DFT results

Task: estimate the r²SCAN result for CrRh9V2 (space group P4/mmm).
Answer: Cr quadrupolar coupling magnitude 2.71 MHz and highest nuclear quadrupole resonance frequency of chromium 1.36 MHz

Task: estimate the r²SCAN result for ordered Sc2Mg0.5Zn0.5 (space group P4/mmm).
Answer: Zn quadrupolar coupling magnitude 2.90 MHz and highest nuclear quadrupole resonance frequency of zinc 0.870 MHz

Task: estimate the r²SCAN result for Nb2Pd8Ti (space group C2/m).
Answer: Nb quadrupolar coupling magnitude 13.3 MHz and highest nuclear quadrupole resonance frequency of niobium 2.21 MHz

Task: estimate the r²SCAN result for TiZn3Zr5 (space group P63/mcm).
Answer: Zn quadrupolar coupling magnitude 2.73 MHz and highest nuclear quadrupole resonance frequency of zinc 0.753 MHz

Task: estimate the r²SCAN result for La2N4SnSr (space group Cmcm).
Answer: La quadrupolar coupling magnitude 38.1 MHz, highest nuclear quadrupole resonance frequency of lanthanum 8.17 MHz, principal component of the electric field gradient at the tin site -12.5 ×10²¹ V/m² and electric field gradient asymmetry η at the tin nucleus 0.34

Q: What does r2SCAN+rVV10 give for BrCl3I4K8 (space group R-3m)?
A: The Cl quadrupolar coupling magnitude is 2.14 MHz and the highest nuclear quadrupole resonance frequency of chlorine is 1.09 MHz.

Q: What does r2SCAN+U give for Ca2Cr(PO4)2·2H2O (space group P-1)?
A: The Cr quadrupolar coupling magnitude is 14.9 MHz, the highest nuclear quadrupole resonance frequency of chromium is 7.48 MHz, the principal component of the electric field gradient at the phosphorus site is 1.87 ×10²¹ V/m² and the electric field gradient asymmetry η at the phosphorus nucleus is 0.56.

Task: estimate the r2SCAN+rVV10 result for RbAgMgS2 (space group Cmme).
Answer: S quadrupolar coupling magnitude 8.40 MHz and highest nuclear quadrupole resonance frequency of sulfur 4.29 MHz

Task: estimate the r²SCAN result for AuSnZnZr (space group Pmmm).
Answer: Zn quadrupolar coupling magnitude 11.5 MHz, highest nuclear quadrupole resonance frequency of zinc 3.29 MHz, principal component of the electric field gradient at the tin site 25.9 ×10²¹ V/m² and electric field gradient asymmetry η at the tin nucleus 0.10

Q: What does r²SCAN give for Ca2Au2Al (space group C2/c)?
A: The Al quadrupolar coupling magnitude is 3.86 MHz and the highest nuclear quadrupole resonance frequency of aluminum is 1.10 MHz.

Q: What does r2SCAN+rVV10 give for Br6KLaPb (space group P-31c)?
A: The Br quadrupolar coupling magnitude is 71.8 MHz and the highest nuclear quadrupole resonance frequency of bromine is 39.6 MHz.

Task: estimate the r2SCAN+rVV10 result for AsBa6Br3Sb2 (space group C2/m).
Answer: As quadrupolar coupling magnitude 25.0 MHz and highest nuclear quadrupole resonance frequency of arsenic 12.5 MHz